Crystal & Symmetry & System & Theory & Remark & Result \\
\hline
LaTaN$_2$O & Fmmm & +3% [100] uniaxial strain, lateral dimensions fixed & r2SCAN meta-GGA & - & mean nearest-neighbor separation 2.168 Å; smallest first-neighbour distance of oxygen 2.092 Å; largest O–ligand distance in the first coordination shell 2.092 Å \\
tetragonal AlHfTaO6 & P42nm & on the lattice of AlGeTaO6 & r2SCAN meta-GGA & - & mean nearest-neighbor separation 1.874 Å; mean distance between the hafnium site and the 6 closest atoms 2.013 Å \\
TaOsAgO$_6$ & P312 & (0001) plane strained biaxially by +2%, remaining dimensions unchanged & r2SCAN meta-GGA & - & mean nearest-neighbor separation 2.013 Å; smallest first-neighbour distance of silver 2.418 Å; largest Ag–ligand distance in the first coordination shell 2.418 Å \\
HfTiSSe2Te & Pm & - & r2SCAN+D3(BJ) & doubtful: the cell's symmetry or starting geometry may have kept it from a lower structure & mean nearest-neighbor separation 2.561 Å; smallest first-neighbour distance of hafnium 2.506 Å; largest Hf–ligand distance in the first coordination shell 2.867 Å \\
CuZnO$_2$ & P3m1 & +2% [1$\bar{1}$00] uniaxial strain, lateral dimensions fixed & r2SCAN meta-GGA & - & mean nearest-neighbor separation 1.953 Å; smallest first-neighbour distance of zinc 1.959 Å; largest Zn–ligand distance in the first coordination shell 2.022 Å \\
ordered CdAl$_{1.5}$Ga$_{0.5}$Te$_4$ & C2 & same cell size and shape as Mg$_2$Al$_3$GaTe$_8$ & r2SCAN meta-GGA & - & mean nearest-neighbor separation 2.663 Å; mean distance between the cadmium site and the 4 closest atoms 2.841 Å \\
OsS$_2$ & Pnnm & same cell size and shape as FeS$_2$ & r2SCAN meta-GGA & - & mean nearest-neighbor separation 2.162 Å; mean distance between the osmium site and the 6 closest atoms 2.252 Å \\
ordered Sn$_2$ZnS$_{1.5}$Se$_{1.5}$ & C2/m & same cell size and shape as Pb$_4$Zn$_2$S$_3$Se$_3$ & r2SCAN meta-GGA & - & mean nearest-neighbor separation 2.718 Å; mean distance between the tin site and the 6 closest atoms 3.002 Å \\
Cr2ZrTi2CO4 & Imm2 & on the lattice of Cr2ZrTi2CN4 & r2SCAN meta-GGA & doubtful & mean nearest-neighbor separation 2.116 Å; mean distance between the oxygen site and the 6 closest atoms 2.178 Å \\
Ta3TiC2Pb2 & P3m1 & on the lattice of Ta3TiC2Ge2 & r2SCAN meta-GGA & - & mean nearest-neighbor separation 2.282 Å; mean distance between the lead site and the 6 closest atoms 2.801 Å \\
SbPTe$_3$ & C2/m & same cell size and shape as SbAsTe$_3$ & r2SCAN+D3(BJ) & - & mean nearest-neighbor separation 2.729 Å; mean distance between the phosphorus site and the 5 closest atoms 2.896 Å \\
FeO & P6$_3$/mmc & uud state & GGA-PBEsol & - & mean nearest-neighbor separation 2.011 Å \\
W$_2$MoSe$_4$Te$_2$ & P3m1 & (0001) plane strained biaxially by +1.5%, remaining dimensions unchanged & HSE06+D3 & - & mean nearest-neighbor separation 2.586 Å; smallest first-neighbour distance of molybdenum 2.679 Å; largest Mo–ligand distance in the first coordination shell 2.679 Å \\
ordered Mg$_{0.5}$Cd$_{0.5}$S & P3m1 & (10$\bar{1}$0) plane strained biaxially by +2%, remaining dimensions unchanged & HSE06 hybrid DFT & - & mean nearest-neighbor separation 2.512 Å; smallest first-neighbour distance of magnesium 2.494 Å; largest Mg–ligand distance in the first coordination shell 2.512 Å \\
CaCrCl6 & R-3 & - & r2SCAN meta-GGA & - & mean nearest-neighbor separation 2.367 Å; unit-cell edge length c 16.94 Å; average distance from the Cl site to its first coordination shell 2.311 Å \\
MgBeCd4S6 & Cm & on the lattice of MgBeHg4S6 & HSE06 hybrid DFT & - & mean nearest-neighbor separation 2.348 Å; mean distance between the cadmium site and the 4 closest atoms 2.560 Å \\
Ca$_2$Au$_4$GaGe$_3$ & P$\bar{4}$m2 & +1% [001] uniaxial strain, lateral dimensions fixed & r2SCAN meta-GGA & - & mean nearest-neighbor separation 2.708 Å; smallest first-neighbour distance of calcium 3.271 Å; largest Ca–ligand distance in the first coordination shell 3.575 Å \\
TiPt$_2$SSe$_5$ & P3m1 & (0001) plane strained biaxially by +3%, remaining dimensions unchanged & r2SCAN+D3(BJ) & - & mean nearest-neighbor separation 2.530 Å; smallest first-neighbour distance of platinum 2.454 Å; largest Pt–ligand distance in the first coordination shell 2.522 Å \\
Mo$_4$Ru$_3$Al & Pmmm & same cell size and shape as Ti$_4$Ru$_3$Al & r2SCAN meta-GGA & - & mean nearest-neighbor separation 2.611 Å; average distance from the Mo site to its first coordination shell 2.832 Å \\
FeSi & Pm$\bar{3}$m & -1.5% [001] uniaxial strain, lateral dimensions fixed & r2SCAN meta-GGA & - & mean nearest-neighbor separation 2.349 Å; smallest first-neighbour distance of silicon 2.349 Å; largest Si–ligand distance in the first coordination shell 2.349 Å \\
oxide argyrodite Li$_6$PO$_5$Br & - & (001) plane strained biaxially by +1.5%, remaining dimensions unchanged & HSE06 hybrid DFT & - & mean nearest-neighbor separation 1.865 Å; smallest first-neighbour distance of lithium 1.935 Å; largest Li–ligand distance in the first coordination shell 1.990 Å \\
Co$_2$Pt$_2$Cu$_3$ & C2/m & (001) plane strained biaxially by +1.5%, remaining dimensions unchanged & GGA-PBEsol & - & mean nearest-neighbor separation 2.522 Å; smallest first-neighbour distance of copper 2.494 Å; largest Cu–ligand distance in the first coordination shell 2.753 Å \\
ordered GeS$_{1.5}$Te$_{0.5}$ & - & two-dimensional structure, both in-plane lattice constants changed by +0.8% & r2SCAN meta-GGA & - & mean nearest-neighbor separation 2.469 Å; geometric thickness (center to center of the outermost atoms) 3.781 Å; smallest first-neighbour distance of tellurium 2.756 Å; largest Te–ligand distance in the first coordination shell 2.828 Å \\
Mn$_3$CoNi$_4$ & P4/mmm & (001) plane strained biaxially by +3%, remaining dimensions unchanged & GGA-PBEsol & - & mean nearest-neighbor separation 2.495 Å; smallest first-neighbour distance of cobalt 2.491 Å; largest Co–ligand distance in the first coordination shell 2.497 Å \\